First-principles data

According to HSE06 ΔSCF on r²SCAN geometries, an O atom (neighbours In at 2.10 Å (which has 5 O), In at 2.13 Å (6 O), Zn at 2.14 Å (5 O), In at 2.18 Å (5 O)) in indium zinc oxide (amorphous, 5 In per 1 Zn) (defect-free, melt-quenched sample 7) (remark: not checked against measurements; a learned potential made the glass) has an oxygen 1s core-level binding energy minus its mean value in the film without defects of -0.45 eV.
At the RPBE//r²SCAN+rVV10 level, the reaction O-Ta(NMe2)4* → O-TaH(NMe2)3* + MeN=CH2 (β-hydride elimination; following O-H* + Ta(NMe2)5 → O-Ta(NMe2)4* + HNMe2; the grafted Ta is bonded to one O of the surface) on (101) face of α-cristobalite (SiO₂) bearing 4.9 single silanols (≡Si–OH) per square nanometre (1.63 nm² supercell) (remark: not checked against measurements; a lower path may exist; the saddle may be that of another motion) shows an Ea of 1.82 eV, an E(TS) − E(adsorbed products) of 0.12 eV and a largest energy rise from any state to any later state along the reaction coordinate, including product desorption of 1.82 eV.